DFT results

LAK predicts that orthorhombic Sc2Se2Te (space group Immm, orthorhombic) (2 GPa) has a theoretical band gap of 1.17 eV.

PBEsol predicts that InTaF6 (space group R-3m) has an orientationally averaged effective hole mass (harmonic average) of 1.295 m₀, a Voigt–Reuss–Hill shear modulus of 4.94 GPa, a VRH-averaged elastic modulus E of 13.49 GPa, an elastic modulus C11 of 29.12 GPa and an elastic modulus C12 of 19.65 GPa.

r²SCAN+rVV10 gives orthorhombic GeNi2Sc2 (space group Immm, orthorhombic) (biaxially strained by +2% in the (010) plane) a near-Fermi-level density of states (DOS, window half-width ≈ 0.2 eV) of 0.656 states/eV per atom, an elastic strain energy of 8.675 meV/atom and a mean biaxial stress (tension positive) of 4.389 GPa.

EAM (force field) predicts that orthorhombic AlAu3 (space group Imm2, orthorhombic) (remark: doubtful: it relaxed to a cell whose proportions differ from the given one's by over 8%; without LO-TO splitting) has a highest optical phonon frequency at Γ of 224 cm-1.